Computed values

Q: What does r2SCAN meta-GGA give for IrSbP in Pc, No. 7?
A: The ρ_calc is 10.24 g/cc, the decomposition energy ΔEd (compound minus competing phases) is 86 meV/atom and the atomisation energy per atom is 4.89 eV per atom.